1. cubic aluminum monophosphide, C on the P site (C_P), with the pure elements as reservoirs: r2SCAN with HSE06 band edges (remark: not checked against measurements) formation energy with Fermi level in mid gap 2.29 eV, most stable charge with Fermi level in mid gap -1 e